First-principles data

At the transition-state theory on HSE06-D3(BJ)//r2SCAN+rVV10 level, the reaction O-Mg(C5H5)* + N2H4 → O-Mg(NHNH2)* + CpH (co-reactant's ligand exchange; following O-H* + MgCp2 → O-Mg(C5H5)* + CpH; the grafted Mg is bonded to one O and one OH of the surface) on OH-terminated α-cristobalite SiO2(101) with 4.9 OH nm⁻² as single silanols (1.63 nm² cell) (remark: r2SCAN+rVV10 missed its lab check on barriers; a lower path may exist; the products lie above the transition state) shows a log10(k_f/s⁻¹) at 400 °C starting from the adsorbed pre-reaction complex of 4.8.